First-principles data

monoclinic SrW2O6 (010) in C2/m, 17.6-Å-thick slab by HSE → mean nearest-neighbour distance 1.933 Å, separation of the film's two opposite outermost atomic planes 17.05 Å, minimum nearest-neighbour distance 1.760 Å
hexagonal Zr6Ga2Al in P-62m by GGA-PBEsol → B0 110 GPa
tetragonal CaCu4Zn2 (101) in I4/mmm, 7.8-Å-thick slab by PET-OMat-S (machine-learned potential) → E_surf 1.20 J/m^2
rhombohedral Cd4Hg3S6Se in R3m, neutral Se on the S site (site 1 of 6), supercell of 42 atoms by GGA-PBEsol → calculated electronic gap between occupied and empty levels 0.000 eV
Ti7RhAl4C4 in Aem2, far pair by LDA → density of states N(E) averaged over approximately EF ± 0.4 eV 0.580 states/eV per atom
WMo3S2Se6 in Pmm2, Fe substituting for Mo (site 2 of 3), 1 in 6 by GGA-PBEsol → M_tot per cell 2 Bohr magnetons, largest atomic spin magnetic moment 2.074 Bohr magnetons
orthorhombic Ce3In2 in Immm by PET-OMat-S (machine-learned potential) (remark: doubtful: it relaxed to a cell whose proportions differ from the given one's by over 8%) → highest Γ-point phonon frequency of the simulation cell 154.0 cm^-1
tetragonal Nb5Te4 (110) in I4/m, 21.8-Å-thick slab by HSE → calculated energy band gap 0.00 eV
tetragonal IrPd8 in I4/mmm by BLYP → density of states N(E) averaged over approximately EF ± 0.2 eV 2.040 states/eV per atom
trigonal Mg2In7 (0001) in P-31m, 21.9-Å-thick slab by r²SCAN → E_surf 0.55 J/m^2
rhombohedral SrPd2Al in R-3m by PET-OMat-S (machine-learned potential) → softest optical mode frequency at q = 0 (negative if unstable) 78.66 cm^-1
In3Ga5P5As3 in Pmm2 by DSH → calculated width of the largest electronic gap close to EF 1.475 eV, calculated electronic gap between occupied and empty levels 1.475 eV
Ag2MnSnS4 in I-42m by HSE → calculated width of the largest electronic gap close to EF 1.292 eV, calculated electronic gap between occupied and empty levels 1.292 eV, largest atomic spin magnetic moment 4.450 Bohr magnetons [lab value: Ag2MnSnS4 (monoclinic): band gap = 2.0 eV]
tetragonal Nb2MnRu3 in P4/mmm by GGA-PBEsol → net magnetization 0.72 μB per atom
tetragonal Cu8Si in I4/mmm by LDA → density of states N(E) averaged over approximately EF ± 0.2 eV 0.279 states/eV per atom
tetragonal ScNi2Cu4 in I4/mmm, Ta-on-Sc substitution, 1 in every 4 substituted by HSE (remark: doubtful: it includes the strain energy of another functional's geometry) → substitutional energy 2.19 eV
WMo3P6As2 in Cm, Se substituting for P (site 2 of 6), 1 in 18 by HSE → density of states N(E) averaged over approximately EF ± 0.4 eV 0.096 states/eV per atom
tetragonal SrIr2In2 in P4/nmm, neutral Ir monovacancy (4-fold site), supercell of 30 atoms by r2SCAN+D3(BJ)-ATM → density of states N(E) averaged over approximately EF ± 0.4 eV 0.434 states/eV per atom
hexagonal CaMg3 in P6_3/mmc, Hf-on-Ca substitution, 1 in every 12 substituted by r²SCAN → a-axis length 6.794 Å, cell parameter along the c axis 5.269 Å, avg. dopant–NN distance (12 neighbors) 3.212 Å, ΔV/V (per-atom volumes) -2.001 %
ScHfRhCo in F-43m by GGA-PBEsol → volume 15.8 Å^3/atom
InGa6P3As4 in R3m, neutral Ga vacancy (site 3 of 6), 42-atom cell, from the pure elements by MACE-MPA-0 (machine-learned potential) → energy of formation 2.53 eV
orthorhombic EuBrI in Pnma, neutral native I interstitial, supercell of 24 atoms by HISS → M_tot per cell 55 Bohr magnetons, largest atomic spin magnetic moment 6.958 Bohr magnetons
tetragonal Pd3Ni (100) in I4/mmm, 7.6-Å-thick slab by MS1 → net magnetization 0.53 μB per atom
tetragonal V5MoFe4 in P4/mmm by PBEsol+DMFT → largest local d moment surviving at long times in the paramagnet 1.011 Bohr magnetons, maximum instantaneous local moment of a d shell 1.971 Bohr magnetons, quasiparticle mass enhancement factor m*/mb 2.070